Task: estimate the HSE result for monoclinic NaLiFe2Si4O12 in #5.
Answer: largest sphere-integrated Fe moment magnitude 4.04 Bohr magnetons and largest sphere-integrated O moment magnitude 0.13 Bohr magnetons

Q: What does HSE give for orthorhombic PbBiFeTiO6 in #44?
A: The largest sphere-integrated Fe moment magnitude is 3.80 Bohr magnetons and the largest sphere-integrated O moment magnitude is 0.26 Bohr magnetons.

Task: estimate the HSE result for Ba2Pt3IrO12 in C2/m.
Answer: largest sphere-integrated Ir moment magnitude 0.32 Bohr magnetons, largest sphere-integrated Pt moment magnitude 0.30 Bohr magnetons and largest sphere-integrated O moment magnitude 0.24 Bohr magnetons

Task: estimate the HSE result for triclinic NiSeO2 in #1.
Answer: largest sphere-integrated Ni moment magnitude 1.63 Bohr magnetons